First-principles data

[r2SCAN + T-matrix and Boltzmann transport] corundum-type Ga2O3, tungsten dopant on a gallium site, charge +3, no free-carrier scattering, averaged over directions (remark: this method missed its lab check on dopants that give free carriers; the defect's scattering is probably a little low): critical defect density n_c for a 10% loss of lattice thermal conductivity (LTC) at room temperature = 2.7e+19 per cm³, critical defect density n_c for a 50% loss of lattice thermal conductivity (LTC) at room temperature = 4.9e+20 per cm³